DFT results

crystal; symmetry; functional; result
Mg4Pt; Pbam, No. 55; r2SCAN; "σ_abs/V for a small spherical nanoparticle in water at λ = 400–700 nm 20 μm²/μm³; σ_abs/V for a small spherical nanoparticle in water at λ = 700–1350 nm 3.2 μm²/μm³"
C13H13N3O2; P21; r2SCAN+rVV10; "mean Bader effective charge Q_B of C 0.17 e; mean Bader effective charge Q_B of H 0.09 e; mean Bader effective charge Q_B of O -0.53 e; mean Bader effective charge Q_B of N -0.76 e"
Y2RhCu; P21/m; r2SCAN; "ε_1 at 633 nm -0.07; Im(ε) at 633 nm 18"
Ba2GaPd3Sn4; P-4m2, No. 115; r2SCAN; "Ba 5p orbital occupancy per atom 6.0; centroid of the occupied Ba 5p PDOS (E_F = 0) -13.49 eV; Pd 4d orbital occupancy per atom 9.4; centroid of the occupied Pd 4d PDOS (E_F = 0) -3.05 eV; Ga 4s orbital occupancy per atom 1.2; centroid of the occupied Ga 4s PDOS (E_F = 0) -6.33 eV"
As4O9Sm2; P-1, No. 2; r2SCAN; "DOS effective mass m_d* of the conduction band 2.2 mₑ; N_c at 300 K 8.4e+19 per cm³; energy separation to the next conduction band 0.23 eV; hole eff. mass 2.1 mₑ; hole density-of-states effective mass 4.0 mₑ; hole effective density of states (Nv) at 300 K 2e+20 per cm³"
vanadyl molybdate; P1, No. 1; r2SCAN+U+rVV10; "mean Bader effective charge Q_B of V 2.22 e; mean Bader effective charge Q_B of Mo 2.83 e; mean Bader effective charge Q_B of O -1.01 e"
SrLaCuSe3; Pnma; HSE06; calculated electronic band gap 1.87 eV
SrLaCu2O5; P4/mmm; HSE06; "maximum magnitude of the atomic-sphere moment μ(Cu) 0.80 Bohr magnetons; maximum magnitude of the atomic-sphere moment μ(O) 0.39 Bohr magnetons"